crystal  system  functional  result
aqueous-phase [Au(C2O4)(H2O)2]+  square planar, singlet, ligand bound by 2 carboxyl O; ligand, in any protonation state: oxalate  B3LYP-D4/C-PCM with 12 explicit outer waters  average distance from gold to the coordinated carboxyl oxygen 1.994 Å; mean gold–oxygen distance for inner-sphere water ligands 2.008 Å; hydrogen-bond number N_HB (donor: solute, acceptor: outer waters) 4; count of accepted hydrogen bonds from outer-sphere water 2
[Au(C2O4)(OH)]²⁻(aq)  linear, singlet, ligand bound by 1 carboxyl O; ligand, in any protonation state: oxalate  B3LYP-D4/C-PCM with 12 explicit outer waters  average distance from gold to the coordinated carboxyl oxygen 2.056 Å; mean Au–O(hydroxido) bond length 2.016 Å; hydrogen-bond number N_HB (donor: solute, acceptor: outer waters) 1; count of accepted hydrogen bonds from outer-sphere water 7